A Zn atom (neighbours O at 1.94, 1.97, 1.99 and 2.04 Å; nearest metal Ga at 2.80 Å; 5.52 Å from the defect) at an O vacancy holding one H (charge 0; as H on metal; the missing O was bonded to 1 In, 1 Ga and 2 Zn; nearest metals Ga at 1.9 Å, Zn at 2.4 Å, Zn at 2.5 Å, In at 2.9 Å and Ga at 3.4 Å) in amorphous InGaZnO4 (cooled at 270 K/ps) was studied in r2SCAN (remark: a learned potential made the glass; this form is never the stable one in HSE06), where its net s spin on the atom (in its PAW sphere) equals -0.001 electrons, its net p spin on the atom (in its PAW sphere) equals 0.001 electrons and its net d spin on the atom (in its PAW sphere) equals 0.013 electrons.